{"compound": "Ag6ZnSn", "space_group": "Pmm2", "system": "neutral Sn-on-Zn antisite, 32-atom cell", "method": "DFT-PBEsol", "mean density of states in a window of roughly ±0.4 eV centred on E_F [states/eV per atom]": 0.278}
{"compound": "ordered W0.75Mo0.25B2", "space_group": "P3m1", "system": "oxygen incorporated on the boron sublattice (site 6 of 8), O doping level: 3.12%", "method": "DFT-PBE", "mean density of states in a window of roughly ±0.4 eV centred on E_F [states/eV per atom]": 0.307}
{"compound": "Bi4P4S3Te3", "space_group": "P2/m", "method": "DFT-PBE", "mean density of states in a window of roughly ±0.4 eV centred on E_F [states/eV per atom]": 0.401}
{"compound": "MnNiP", "space_group": "P-62m", "system": "copper incorporated on the nickel sublattice, Cu doping level: 16.7%", "method": "DFT (LDA)", "mean density of states in a window of roughly ±0.4 eV centred on E_F [states/eV per atom]": 0.699, "net spin magnetic moment per cell [μ_B]": 12.18, "maximum spin magnetic moment on a single atom [μ_B]": 2.126}
{"compound": "BaPtSb", "space_group": "P-6m2", "system": "phosphorus incorporated on the antimony sublattice, substitution level 1/8", "method": "DFT-r2SCAN", "mean density of states in a window of roughly ±0.4 eV centred on E_F [states/eV per atom]": 0.586}
{"compound": "ordered Hf0.875Zr0.125Si", "space_group": "C2", "method": "DFT-PBE", "mean density of states in a window of roughly ±0.4 eV centred on E_F [states/eV per atom]": 0.315, "enthalpy of mixing ΔH_mix from the Cmcm end members ZrSi and HfSi [meV/atom]": 0.123}
{"compound": "AlCo2Rh", "space_group": "Pmmm", "system": "silver incorporated on the rhodium sublattice, Ag doping level: 25%", "method": "DFT-PBE", "mean density of states in a window of roughly ±0.4 eV centred on E_F [states/eV per atom]": 1.284, "spin polarization ratio near the Fermi energy [%]": -45.43, "net spin magnetic moment per cell [μ_B]": 10.19, "maximum spin magnetic moment on a single atom [μ_B]": 1.141}
{"compound": "C2GeSi2Sn", "space_group": "Cm", "system": "gallium incorporated on the silicon sublattice, substitution level 1/10", "method": "DFT-PBEsol", "mean density of states in a window of roughly ±0.4 eV centred on E_F [states/eV per atom]": 0.153}
{"compound": "TiNbSi4", "space_group": "F222", "system": "Zr substituting for Ti, 25% Zr", "method": "DFT-PBE", "mean density of states in a window of roughly ±0.4 eV centred on E_F [states/eV per atom]": 0.287}
{"compound": "rock-salt lanthanum monotelluride", "space_group": "Fm-3m", "system": "bromine incorporated on the tellurium sublattice, substitution level 1/16", "method": "DFT-r2SCAN", "mean density of states in a window of roughly ±0.4 eV centred on E_F [states/eV per atom]": 0.689}
{"compound": "T2-B2SiV5", "system": "carbon incorporated on the boron sublattice, C doping level: 25%", "method": "DFT (LDA)", "mean density of states in a window of roughly ±0.4 eV centred on E_F [states/eV per atom]": 0.410}
{"compound": "Pd4SiZr", "space_group": "P-6", "method": "r2SCAN+rVV10", "mean density of states in a window of roughly ±0.4 eV centred on E_F [states/eV per atom]": 0.381}
{"compound": "Ag2Co2CuIr7", "space_group": "Pm", "method": "DFT-PBEsol", "mean density of states in a window of roughly ±0.4 eV centred on E_F [states/eV per atom]": 1.029, "spin polarization ratio near the Fermi energy [%]": -0.18, "maximum spin magnetic moment on a single atom [μ_B]": 1.557, "enthalpy of mixing ΔH_mix from the Pm end members Co9Ag2Cu and Ir9Ag2Cu [meV/atom]": -12.78}
{"compound": "LaSi4Zr3", "space_group": "Pm", "system": "niobium incorporated on the zirconium sublattice (site 2 of 3), -0.75% biaxial strain in the (001) plane (indexed on the ordered cell), 16.7% Nb doping", "method": "DFT (LDA)", "mean density of states in a window of roughly ±0.4 eV centred on E_F [states/eV per atom]": 0.426}
{"compound": "TaV", "space_group": "Pm-3m", "method": "DFT-r2SCAN", "mean density of states in a window of roughly ±0.4 eV centred on E_F [states/eV per atom]": 1.461, "ħω_p (directional average) [eV]": 8.392, "direction-averaged ρλ [10⁻¹⁶ Ω m²]": 3.852}
{"compound": "NbSi2Ti", "space_group": "Immm", "system": "molybdenum incorporated on the niobium sublattice, substitution level 1/8", "method": "DFT-PBE", "mean density of states in a window of roughly ±0.4 eV centred on E_F [states/eV per atom]": 0.525}
{"compound": "BiCsO8Re2", "space_group": "P-3m1", "method": "DFT-PBEsol", "mean density of states in a window of roughly ±0.4 eV centred on E_F [states/eV per atom]": 0.468}
{"compound": "LaPt5", "space_group": "P6/mmm", "system": "copper incorporated on the platinum sublattice (6-fold site), Cu doping level: 3.33%", "method": "DFT-PBE", "mean density of states in a window of roughly ±0.4 eV centred on E_F [states/eV per atom]": 0.666}
{"compound": "B2CTh", "space_group": "R-3m", "system": "nitrogen incorporated on the boron sublattice, substitution level 1/12", "method": "DFT-r2SCAN", "mean density of states in a window of roughly ±0.4 eV centred on E_F [states/eV per atom]": 0.284}
{"compound": "Nb3CP2", "space_group": "R32", "system": "neutral O interstitial, 24-atom cell", "method": "DFT-PBEsol", "mean density of states in a window of roughly ±0.4 eV centred on E_F [states/eV per atom]": 0.467}
{"compound": "Ta4NbC5", "space_group": "C2/m", "system": "N substituting for C (next to 6 Ta), 1 in 15", "method": "DFT-PBE", "mean density of states in a window of roughly ±0.4 eV centred on E_F [states/eV per atom]": 0.328}
{"compound": "LiSnSr", "space_group": "P6_3/mmc", "method": "DFT-PBEsol", "mean density of states in a window of roughly ±0.4 eV centred on E_F [states/eV per atom]": 0.227}
{"compound": "AsB6Ga", "space_group": "C2", "system": "neutral antisite arsenic on the gallium sublattice (site 1 of 2), 32-atom supercell", "method": "DFT-r2SCAN", "remark": "doubtful: the average over energy may be far from the value at the Fermi level itself, and can even change the other way", "mean density of states in a window of roughly ±0.4 eV centred on E_F [states/eV per atom]": 0.026}
{"compound": "GePd2Pt2Si", "space_group": "Pmmm", "system": "neutral antisite platinum on the silicon sublattice, 24-atom supercell", "method": "r2SCAN+rVV10", "mean density of states in a window of roughly ±0.4 eV centred on E_F [states/eV per atom]": 0.372}
{"compound": "Sn4Si4C5Ge3", "space_group": "Pm", "system": "P substituting for C (next to 3 Si), 20% P", "method": "LAK", "mean density of states in a window of roughly ±0.4 eV centred on E_F [states/eV per atom]": 0.204}
{"compound": "Li3Pb", "space_group": "Fm-3m", "system": "silver incorporated on the lead sublattice, substitution level 1/8", "method": "DFT-PBEsol", "mean density of states in a window of roughly ±0.4 eV centred on E_F [states/eV per atom]": 0.299}
{"compound": "HfN2Nb", "space_group": "P-3m1", "system": "bismuth incorporated on the niobium sublattice, substitution level 1/8", "method": "SCAN", "mean density of states in a window of roughly ±0.4 eV centred on E_F [states/eV per atom]": 0.230}
{"compound": "rutile chromium dioxide", "method": "DFT-PBEsol", "mean density of states in a window of roughly ±0.4 eV centred on E_F [states/eV per atom]": 0.345, "spin polarization ratio near the Fermi energy [%]": 97.51, "maximum spin magnetic moment on a single atom [μ_B]": 2.064}
{"compound": "C2NbSi", "space_group": "R3m", "method": "revPBE", "mean density of states in a window of roughly ±0.4 eV centred on E_F [states/eV per atom]": 0.404}
{"compound": "B1 hafnium nitride", "system": "tantalum incorporated on the hafnium sublattice, substitution level 1/16", "method": "DFT (LDA)", "remark": "doubtful", "mean density of states in a window of roughly ±0.4 eV centred on E_F [states/eV per atom]": 0.278}
{"compound": "TiNiSi2", "space_group": "Pmmm", "system": "under +1.5% of biaxial strain in the (010) plane ({110} on the underlying tetragonal axes)", "method": "DFT-PBEsol", "mean density of states in a window of roughly ±0.4 eV centred on E_F [states/eV per atom]": 0.521}
{"compound": "NbO6Sr2Ti", "space_group": "P4/mmm", "method": "rSCAN", "mean density of states in a window of roughly ±0.4 eV centred on E_F [states/eV per atom]": 0.217}